Calculated properties

* LiVH2P2O8 [P21212]: r²SCAN+U+rVV10 (remark: the magnetic order is undecided) magnetic moment 0.1 μB/atom
* VZrLiO4 [Imma]: r²SCAN+U+rVV10 magnetic moment 0.0 μB/atom
* Fe5GaAl4 [P4/mmm]: r²SCAN magnetic moment 0.0 μB/atom
* chalcopyrite CdSnAs2 [I-42d]: r²SCAN+rVV10 magnetic moment 0.0 μB/atom
* PbO [P4/nmm]: r²SCAN magnetic moment 0.0 μB/atom
* SrNi2As2O8 [R-3]: r²SCAN+U magnetic moment 0.0 μB/atom
* Ti2CAs [P63/mmc]: r²SCAN magnetic moment 0.0 μB/atom
* SnSr2S5 [P21212]: HSE magnetic moment 0.0 μB/atom